DFT results

* Hf2Fe2Ir2AlGa in P-4m2: LAK median optical transition energy 2.816 eV